According to TASK, a near-interface Si dangling bond with three O back-bonds at SiO<sub>2</sub>/Si(001) (3.1 Å into the a-SiO<sub>2</sub> from interface 1) (remark: one site in one model; the same calculation in HSE06 missed its lab check) has an effective U for charge state 0 of 1.97 eV.